Task: estimate the r2SCAN result for the (010) Th$_{2}$SiGe surface (space group Pmc2$_{1}$) (slab thickness = 11.7 Å).
Answer: surface formation energy 1.52 J m-2

Q: What does WC give for the (110) BaGe$_{5}$ surface (space group Imma) (slab thickness = 6.3 Å) (remark: doubtful: it includes the strain energy of another functional's geometry)?
A: The surface formation energy is 0.67 J m-2.

Q: What does LDA give for the (100) AlNO$_{4}$ surface (space group P2$_{1}$) (slab thickness = 3.9 Å) (remark: doubtful: it includes the strain energy of another functional's geometry)?
A: The surface formation energy is 0.37 J m-2.

Task: estimate the PBEsol result for the (11$\bar{2}$0) BeGeAs$_{2}$ surface (space group R3m) (slab thickness = 3.8 Å).
Answer: surface formation energy 0.68 J m-2